Simulation summary

Crystal & Symmetry & System & experiment & Functional & Remark & Result \\
\hline
orthorhombic InPO$_{4}$(010)/hexagonal Ca$_{5}$P$_{3}$O$_{12}$F(11$\bar{2}$0) heterojunction & - & - & - & r2SCAN+rVV10 with HSE06 band edges & - & valence offset (film less substrate) -0.688 eV; conduction offset (film less substrate) -3.70 eV \\
Hf$_{2}$ZnN & P6$_{3}$/mmc & (20$\bar{2}$1) face & - & PBEsol & - & surface energy 1.91 J/m² \\
cubic BeTe(110)/orthorhombic SrHfO$_{3}$(001) heterojunction & - & - & - & r2SCAN+rVV10 with HSE06 band edges & - & valence offset (film less substrate) 3.30 eV; conduction offset (film less substrate) -0.0603 eV \\
Fm-3m Ir(110) on F-43m GaAs(110) & - & - & Ir on GaAs: Schottky barrier for electrons = 0.91 eV (300 K, n-type, highest reported value) & r2SCAN+rVV10 with HSE06 band edges & this method failed a lab check: a barrier's change between two metals on one substrate & electron barrier 0.589 eV; hole barrier 0.716 eV \\